DFT results

Within ωB97X-D3(BJ), the bimolecular gas-phase abstraction step SiH$_{3}$ + InF$_{3}$ → SiH$_{3}$F + InF$_{2}$ is found to have a In-F distance (reacting bond in the first reactant) of 1.92 Å, a In-F Mayer bond order (reacting bond in the first reactant) of 0.91 and a Hirshfeld charge on the In in the first reactant of 0.99 e. Within ωB97X-D3(BJ), gaseous InFI⁺ (singlet, cation of: fluoroiodoindium) is found to have a In-F distance of 1.864 Å, a In-I distance of 2.488 Å and a F-In-I angle of 180 degrees. gaseous InF3(SMe2)⁻ (doublet, anion of: (dimethyl sulfide)trifluoroindium) was studied in ωB97X-D3(BJ), where its In-F distance (center to ligand) equals 2.066 Å, its In-S distance equals 2.848 Å, its smallest F-In-F angle equals 109 degrees, its largest F-In-F angle equals 125 degrees, its smallest F-In-S angle equals 75 degrees and its largest F-In-S angle equals 79 degrees. Within ωB97X-D3(BJ), the product complex (PC) for the ligand exchange InF$_{3}$(g) + Si$_{2}$H$_{6}$(g) → InHF$_{2}$(g) + SiH$_{3}$SiH$_{2}$F(g) (total electron spin 0) is found to have a In-F distance (bond that the reaction breaks) of 2.29 Å, a In-F Mayer bond order (bond that the reaction breaks) of 0.19, a Si-H distance (bond that the reaction breaks) of 4.59 Å, a Si-H Mayer bond order (bond that the reaction breaks) of 0.00, a In-H distance (bond that the reaction forms) of 1.68 Å and a In-H Mayer bond order (bond that the reaction forms) of 0.97. the homogeneous gas reaction in which InF$_{3}$ and Al(C$_{2}$H$_{5}$)$_{3}$ swap ligands to yield In(C$_{2}$H$_{5}$)F$_{2}$ and Al(C$_{2}$H$_{5}$)$_{2}$F was studied in ωB97X-D3(BJ), where its In-F distance (reacting bond in the first reactant) equals 1.92 Å, its In-F Mayer bond order (reacting bond in the first reactant) equals 0.91, its Hirshfeld charge on the In in the first reactant equals 0.99 e, its Al-C distance (reacting bond in the second reactant) equals 1.96 Å, its Al-C Mayer bond order (reacting bond in the second reactant) equals 1.03 and its Hirshfeld charge on the Al in the second reactant equals 0.57 e. Within ωB97X-D3(BJ), gaseous InFCl2⁻ (doublet, anion of: dichlorofluoroindium) is found to have a In-F distance of 2.014 Å, a In-Cl distance (center to ligand) of 2.434 Å, a Cl-In-Cl angle of 108 degrees and a Cl-In-F angle of 106 degrees. Within ωB97X-D3(BJ), gaseous InF3(py) (name: trifluoro(pyridine)indium) is found to have a In-F distance (center to ligand) of 1.950 Å, a In-N distance of 2.217 Å, a smallest F-In-F angle of 115 degrees, a largest F-In-F angle of 122 degrees, a smallest F-In-N angle of 96 degrees and a largest F-In-N angle of 106 degrees. the product complex of the gas-phase ligand exchange InF3 + SiH2Cl2 → InClF2 + SiH2ClF (singlet) was studied in ωB97X-D3(BJ), where its In-F distance (bond that the reaction breaks) equals 4.68 Å, its In-F Mayer bond order (bond that the reaction breaks) equals 0.00, its Si-Cl distance (bond that the reaction breaks) equals 4.94 Å, its Si-Cl Mayer bond order (bond that the reaction breaks) equals 0.00, its In-Cl distance (bond that the reaction forms) equals 2.27 Å and its In-Cl Mayer bond order (bond that the reaction forms) equals 1.08. the homogeneous gas reaction in which InF$_{3}$ and AlH$_{3}$ swap ligands to yield InHF$_{2}$ and AlH$_{2}$F was studied in ωB97X-D3(BJ), where its In-F distance (reacting bond in the first reactant) equals 1.92 Å, its In-F Mayer bond order (reacting bond in the first reactant) equals 0.91, its Hirshfeld charge on the In in the first reactant equals 0.99 e, its Al-H distance (reacting bond in the second reactant) equals 1.59 Å, its Al-H Mayer bond order (reacting bond in the second reactant) equals 0.95 and its Hirshfeld charge on the Al in the second reactant equals 0.49 e. Within ωB97X-D3(BJ), gaseous InF2Cl (name: chlorodifluoroindium) is found to have a In-F distance (center to ligand) of 1.925 Å, a In-Cl distance of 2.270 Å, a smallest Cl-In-F angle of 122 degrees, a largest Cl-In-F angle of 123 degrees and a F-In-F angle of 115 degrees. the InF$_{3}$ + BH$_{3}$ → InHF$_{2}$ + BH$_{2}$F ligand-exchange transition state in the gas phase (singlet channel, step 2 out of 2) was studied in ωB97X-D3(BJ), where its In-F distance (bond that the reaction breaks) equals 2.35 Å, its In-F Mayer bond order (bond that the reaction breaks) equals 0.17, its B-H distance (bond that the reaction breaks) equals 1.71 Å, its B-H Mayer bond order (bond that the reaction breaks) equals 0.30, its In-H distance (bond that the reaction forms) equals 1.75 Å and its In-H Mayer bond order (bond that the reaction forms) equals 0.66. Within ωB97X-D3(BJ), gaseous InF(OH)2⁺ (doublet, cation of: fluorodihydroxoindium) is found to have a In-F distance of 1.871 Å, a shortest In-O distance (center to ligand) of 1.896 Å, a longest In-O distance (center to ligand) of 2.297 Å, a smallest F-In-O angle of 93 degrees, a largest F-In-O angle of 172 degrees and a O-In-O angle of 95 degrees. gaseous InFBr2⁺ (doublet, cation of: dibromofluoroindium) was studied in ωB97X-D3(BJ), where its In-F distance equals 1.875 Å, its In-Br distance (center to ligand) equals 2.468 Å, its Br-In-Br angle equals 74 degrees, its smallest Br-In-F angle equals 142 degrees and its largest Br-In-F angle equals 143 degrees. Within ωB97X-D3(BJ), gaseous InF2(OH)⁻ (doublet, anion of: difluoro(hydroxo)indium) is found to have a In-F distance (center to ligand) of 2.032 Å, a In-O distance of 2.063 Å, a F-In-F angle of 107 degrees, a smallest F-In-O angle of 102 degrees and a largest F-In-O angle of 109 degrees. Within ωB97X-D3(BJ), the homogeneous gas reaction in which InF$_{3}$ and Al(CH$_{3}$)$_{3}$ swap ligands to yield In(CH$_{3}$)F$_{2}$ and Al(CH$_{3}$)$_{2}$F is found to have a In-F distance (reacting bond in the first reactant) of 1.92 Å, a In-F Mayer bond order (reacting bond in the first reactant) of 0.91, a Hirshfeld charge on the In in the first reactant of 0.99 e, a Al-C distance (reacting bond in the second reactant) of 1.96 Å, a Al-C Mayer bond order (reacting bond in the second reactant) of 1.05 and a Hirshfeld charge on the Al in the second reactant of 0.59 e. gaseous InF3(PMe3) was studied in PBE0-D3(BJ), where its In-F distance (centre to ligand) equals 1.961 Å, its In-P distance (centre to ligand) equals 2.586 Å, its intrinsic atomic orbital charge on the central In equals 1.42 e and its Bader charge on the central In equals 1.91 e.